crystal	symmetry	case	method	remark	result
quartz (silicon dioxide)	P3221	Ge–Zr defect pair (Ge_Si–Zr_Si), charge -1, spin 1/2, about C1 symmetry, nucleus: O with 1 Si at 1.61 Å, 1 Ge at 1.95 Å and 1 Zr at 2.57 Å, 1.95 Å from the atom with the most spin	HSE06	a lower, rearranged state exists	isotropic ¹⁷O hyperfine constant A_iso -132 MHz; anisotropic ¹⁷O hyperfine coupling constant b (A∥ = a + 2b) -24.4 MHz; ¹⁷O quadrupolar coupling constant CQ 3.94 MHz; asymmetry of the EFG tensor 0.82; Voronoi atomic spin population ρ 0.156 electrons; PAW-sphere s spin population of the atom 0.015 electrons
GaAs (gallium(III) arsenide)	-	O–Si defect pair (O_As–Si_Ga), charge -1, spin 1/2, about Cs symmetry, nucleus: O with 1 Si at 1.60 Å and 1 Ga at 1.95 Å, part of the defect, 2.95 Å from the atom with the most spin	PBEsol on HSE06 geometries	this charge is never the stable one; not a gapped ground state in this method; rough, as it's sensitive to the k-mesh	isotropic ¹⁷O hyperfine constant A_iso -1.47 MHz; anisotropic ¹⁷O hyperfine coupling constant b (A∥ = a + 2b) -1.50 MHz
theta-aluminium oxide	C2/m	H–H defect pair (H_i–H_i), charge +1, spin 1/2, about C1 symmetry, nucleus: O with 1 H at 1.55 Å and 3 Al at 1.78 to 1.93 Å, 1.55 Å from the atom with the most spin	r2SCAN on HSE06 geometries	this charge is never the stable one; in a test radical the isotropic part was over 25% off the all-electron value	isotropic ¹⁷O hyperfine constant A_iso -135 MHz; anisotropic ¹⁷O hyperfine coupling constant b (A∥ = a + 2b) -30.6 MHz
bixbyite indium sesquioxide	-	Ag substituting for In (Ag_In), charge +1, spin 1/2, on the In site with 6 O at a mean 2.18 Å, about Ci symmetry, nucleus: O with 1 Ag at 2.04 Å and 3 In at 2.21 to 2.26 Å, 2.04 Å from the atom with the most spin, mean of 4 alike	HSE06	-	isotropic ¹⁷O hyperfine constant A_iso -9.35 MHz; anisotropic ¹⁷O hyperfine coupling constant b (A∥ = a + 2b) -6.64 MHz; ¹⁷O quadrupolar coupling constant CQ -7.51 MHz; asymmetry of the EFG tensor 0.23; Voronoi atomic spin population ρ 0.036 electrons; PAW-sphere s spin population of the atom 0.001 electrons
monoclinic hafnium dioxide	P21/c	Lu–Ta defect pair (Lu_Hf–Ta_Hf), charge +1, spin 1/2, about C1 symmetry, nucleus: O with 3 Hf at 2.03 to 2.16 Å, 2.74 Å from the atom with the most spin	HSE06	-	isotropic ¹⁷O hyperfine constant A_iso -10.3 MHz; anisotropic ¹⁷O hyperfine coupling constant b (A∥ = a + 2b) -10.7 MHz; ¹⁷O quadrupolar coupling constant CQ -1.34 MHz; asymmetry of the EFG tensor 0.77; Voronoi atomic spin population ρ 0.061 electrons; PAW-sphere s spin population of the atom 0.002 electrons
hafnon (hafnium orthosilicate)	-	P–Ti defect pair (P_Si–Ti_Hf), charge -2, spin 1/2, about C1 symmetry, nucleus: O with 1 P at 1.56 Å and 1 Hf at 2.07 Å, 2.75 Å from the atom with the most spin	DD-PBE0 on HSE06 geometries	-	isotropic ¹⁷O hyperfine constant A_iso -10.2 MHz; anisotropic ¹⁷O hyperfine coupling constant b (A∥ = a + 2b) -2.31 MHz; ¹⁷O quadrupolar coupling constant CQ -5.76 MHz; Voronoi atomic spin population ρ 0.016 electrons
beta-gallia	-	Ca–Fe defect pair (Ca_Ga–Fe_Ga), charge +1, spin 3/2, on the Ga site with 6 O at a mean 2.00 Å and the Ga site with 6 O at a mean 2.00 Å, about C1 symmetry, nucleus: O with 1 Fe at 1.83 Å and 2 Ga at 1.90 to 2.02 Å, 1.83 Å from the atom with the most spin	PBEsol on HSE06 geometries	the ground state is unsure	isotropic ¹⁷O hyperfine constant A_iso -4.78 MHz; anisotropic ¹⁷O hyperfine coupling constant b (A∥ = a + 2b) 5.34 MHz; ¹⁷O quadrupolar coupling constant CQ -4.77 MHz; Voronoi atomic spin population ρ 0.129 electrons
HfZrO4	Pc	Mg on Hf's site next to Y on Hf's site, polar orthorhombic phase, Hf and Zr in alternate (001) planes, charge 0, spin 1/2, about C1 symmetry, nucleus: O with 2 Zr at 2.03 to 2.06 Å and 1 Y at 2.25 Å, 2.66 Å from the atom with the most spin	PBEsol on HSE06 geometries	a lower, rearranged state exists	isotropic ¹⁷O hyperfine constant A_iso -4.54 MHz; anisotropic ¹⁷O hyperfine coupling constant b (A∥ = a + 2b) -6.73 MHz; ¹⁷O quadrupolar coupling constant CQ 0.95 MHz; Voronoi atomic spin population ρ 0.042 electrons